DFT results

When Hf2MoGe2 [P4/mbm] is calculated with v2-sregTM, the density of states within about 0.4 eV of the Fermi energy is 0.327 states/eV per atom.
We ran DFT (r2SCAN) on a (0001)-oriented film of Mn2Ga2Sn (about 15 Å thick (on the ordered crystal's own axes)) (remark: doubtful) and found that its work function Φ is 4.77 eV.
We ran rVV10 on a neutral Se vacancy (site 5 of 6) in TaMo3Se6Te2 [P1] (24-atom cell) and found that its density of states within about 0.4 eV of the Fermi energy is 0.192 states/eV per atom.
When a neutral Ge vacancy (VGe) (site 7 of 7) in ordered Sn0.4375Ge0.4375Si0.125 [P3m1] (48-atom cell) is calculated with DFT (PBEsol), the computed energy of the lowest unoccupied state relative to the highest occupied state is 0.000 eV.
We ran HISS on FeCoHfSi2(100) surface [I-4m2] (5.6 Å film) and found that its work function Φ is 4.69 eV.
We ran DFT (PBEsol) on ordered Zr0.5Ti0.5Fe(110) surface [P4/mmm] (10.7 Å film) and found that its work function Φ is 4.22 eV.
When HfZrPd2Cu2Al2 [P-4m2] is calculated with HSEsol, the density of states within about 0.4 eV of the Fermi energy is 0.309 states/eV per atom.
We ran DFT (PBEsol) on Sc2HfNiCu2Al3(010) surface [Amm2] (12.0 Å film) and found that its surface energy is 1.91 J/m².
When Sn3Sb6Te7Se5 [P1] is calculated with hybrid DFT (HSE06), the computed bandgap is 0.48 eV.
When SnSi2GeSe8 [C2] is calculated with BEEF-vdW, the mixing enthalpy with respect to C2 SnGe3Se8 and C2 SnSi3Se8 is -6.200 meV atom⁻¹.
When Sc2V2O7(010) surface [C2/m] (13.3 Å film) is calculated with mTASK, the total magnetic moment per atom is 0.18 Bohr magnetons per atom.
We ran vdW-DF3-opt1 on a (110)-oriented film of Ru4RhAl5 (about 9 Å thick ({310} on the underlying cubic axes), with Pt for the outermost Al) and found that its computed bandgap is 0.00 eV.
When ordered InP0.5As0.5 [I212121] is calculated with DFT (r2SCAN), the length of lattice vector a is 6.011 Å, the lattice parameter b is 6.013 Å and the unit-cell parameter c is 23.98 Å.
When Ni4AgAl5 [P4/mmm] is calculated with hybrid DFT (HSE06), the density of states within about 0.4 eV of the Fermi energy is 0.258 states/eV per atom.
We ran hybrid DFT (HSE06) on the (001) surface of Zr3CoGe2 [Pnma] (10.4 Å film) (remark: doubtful: it includes the strain energy of another functional's geometry) and found that its surface energy is 1.88 J/m².
We ran optB88-vdW on a neutral K vacancy (3-fold site) in KBiO3 [Pn-3] (60-atom cell) (remark: doubtful: the moment doesn't fit the electron count, so bands are partly filled on this k-mesh) and found that its total spin magnetic moment of the cell is 0.722 μB and its maximum spin magnetic moment on a single atom is 0.032 μB.